{"formula": "gas-phase dissociative ionization e⁻ + Pt(MeCp)Me2(NH2) → Pt(MeCp)Me(NH2) + CH3⁺ + 2 e⁻", "xc": "r²SCAN-D4//ωB97X-D3(BJ)", "remark": "not checked against measurements", "thermochemical threshold Eth(0 K) [eV]": 11.89}
{"formula": "baddeleyite-type hafnia", "case": "Zr–vacancy defect pair (Zr_Hf–V_O), charge +1, spin 1/2, on the O site with 3 Hf at a mean 2.08 Å, about C1 symmetry, nucleus: Zr with 6 O at 2.03 to 2.24 Å, part of the defect and with the most spin", "xc": "hybrid DFT (HSE06)", "remark": "the isotropic part lacks core polarization", "axial hyperfine parameter b of ⁹¹Zr (defined by A∥ = a + 2b) [MHz]": -14.6}
{"formula": "Si52N56H16 supercell representing Si-rich amorphous SiN:H with 13 at% H", "case": "reaction Si-N + HBr → Si-Br + H-N of one molecule with one Si-N bond, at one 1.74 Å bond picked for a low transition state and for a low product, with the attacked Si bonded to 2 N and 2 Si, and the leaving N to 1 H and 2 Si at angles of 113° and 138° to the bond", "xc": "transition-state theory on r²SCAN+rVV10", "remark": "not checked against measurements; the glass is a bond-switching model; the attacked bond doesn't fully break; no tunnelling or back reaction", "log10 of the attempt frequency in s⁻¹ at 25 °C, including the zero-point energy factor": 12.7, "base-10 logarithm of the unimolecular rate constant in s⁻¹ for reaction of the pre-reactive complex at 400 °C": 10.7, "log10 of the reaction rate per bond in s⁻¹ at 400 °C, in equilibrium with the gas at 1 bar": 5.6, "log10 of the attempt frequency in s⁻¹ at 400 °C, including the zero-point energy factor": 12.5, "base-10 logarithm of the unimolecular rate constant in s⁻¹ for reaction of the pre-reactive complex at 900 °C": 11.4, "log10 of the reaction rate per bond in s⁻¹ at 900 °C, in equilibrium with the gas at 1 bar": 5.5}
{"formula": "zinc-blende gallium phosphide", "case": "Zr on the Ga site, charge -1, spin 1, about Td symmetry, nucleus: Ga with 4 P at 2.36 Å, 6.69 Å from the atom with the most spin, mean of 12 alike", "xc": "DD-PBE0 on HSE06 geometries", "remark": "a mean over unlike nuclei or directions", "atomic spin population (Voronoi partitioning) [electrons]": 0.002}